Q: What does DFT (PBEsol) give for Zn migration by the vacancy mechanism in hcp Co (space group P63/mmc) (path: the lowest for long-range travel within one plane, on Co's site, paired with a vacancy of Co)?
A: The migration barrier is 1.09 eV.

Q: What does r²SCAN+rVV10 give for an inhibitor layer of 1-hexene (bound by BuCHCH2 → C6H11* + ½ H2) on clean W(110) (1.48 nm² periodic slab model) (remark: this method missed its lab check on layers' densities and losses)?
A: The reaction energy per added molecule from 0 to 0.7 per nm² is -2.25 eV, the reaction energy per added molecule from 0.7 to 1.3 per nm² is -2.39 eV, the reaction energy per added molecule from 1.3 to 2 per nm² is -1.73 eV, the reaction energy per added molecule from 2 to 2.7 per nm² is -2.15 eV, the reaction energy per added molecule from 2.7 to 3.4 per nm² is -0.46 eV and the reaction energy per added molecule from 3.4 to 4 per nm² is 0.03 eV.

Task: estimate the harmonic transition-state theory on RPBE//rev-vdW-DF2 result for the reaction Si(CH3)(N(C(CH3)(NCH3))(CH3))* → SiN(C(CH3)(NCH3))(CH3)* + CH3* on Cu(111).
Answer: log10(k_1/s⁻¹), forward step, T = 200 °C -1.2, log10(k_1/s⁻¹), forward step, T = 300 °C 1.2, log10(k_1/s⁻¹), forward step, T = 400 °C 2.9 and log10 of the reverse rate constant in s⁻¹ at 300 °C, per site at unit coverages 7.4

Q: What does r²SCAN+rVV10//rev-vdW-DF2 give for the formation of adsorbed EtCp and SiH from adsorbed cyclo[C(CH2CH3)(SiH)CHCHCHCH] on CsCl-type RuSi(110) terminated by both ruthenium and silicon (remark: the same calculation in rev-vdW-DF2 missed its lab check)?
A: The forward activation barrier from the adsorbed reactant is 0.72 eV.

Task: estimate the DFT (LDA) result for HfO2, tetragonal, S.G. P42/nmc, 6.25% of cation sites occupied by Ce (ε_xx = ε_yy = -2% referred to the polar phase's (001) plane, this phase's own lowest-energy orientation, one SQS realization, Hf30Ce2O64) (remark: not checked against measurements).
Answer: direction-averaged optical permittivity 5.42

Q: What does DFT (r2SCAN) give for the 90 O atoms in amorphous InZnO_x (In/Zn = 1/1) (quenched, defect-free, sample ID 1) (remark: not checked against measurements; a learned potential made the glass)?
A: The initial-state O 1s BE shift vs. the overall O mean, averaged over the 9 atoms with 2 In and 1 Zn nearest neighbors is -0.28 eV, the initial-state O 1s BE shift vs. the overall O mean, averaged over the 27 atoms with 2 In and 2 Zn nearest neighbors is 0.05 eV, the initial-state ΔBE(O 1s), avg. of the 4 atoms bonded to 3 In vs. avg. of all O is -0.19 eV, the initial-state O 1s BE shift vs. the overall O mean, averaged over the 23 atoms with 3 In and 1 Zn nearest neighbors is 0.05 eV, the initial-state ΔBE(O 1s), avg. of the 7 atoms bonded to 4 In vs. avg. of all O is 0.01 eV and the initial-state O 1s BE shift vs. the overall O mean, averaged over the 4 atoms with 1 In and 2 Zn nearest neighbors is -0.31 eV.

Q: What does r²SCAN-D4/SMD//B3LYP-D4 give for the aqueous cleavage of the Si-C bond of Si(CH3)3-CH3 (a cluster model of a low-k organosilicate) by HF2⁻ (3 further explicit waters, etchant at 1 mol/L, direct path with no adduct) (remark: this method missed its lab check)?
A: The free energy of the pre-reaction complex with respect to the isolated reactants at 25 °C is 28.8 kJ mol⁻¹, the Gibbs energy of the transition state relative to the separated reactants (Si-F forms, Si-C breaks and H transfer, 25 °C) is 167.6 kJ/mol and the G_rel of the product complex (25 °C, reference: infinitely separated reactants) is -70.0 kJ mol⁻¹.

Q: What does r²SCAN+rVV10 give for hexafluoroacetylacetone (enol) adsorbed on bare rutile SnO2(110) (non-dissociative adsorption, θ = 0.78 nm⁻²) (remark: at best metastable, as a reacted form is lower in r2SCAN+rVV10)?
A: The surface deformation energy is 1.15 eV, the E(adsorbate in adsorbed geometry) − E(relaxed free adsorbate) is 2.90 eV, the interaction energy of the strained adsorbate and surface in the distortion/interaction analysis is -6.52 eV and the change in nonlocal dispersion energy on adsorption is -0.72 eV.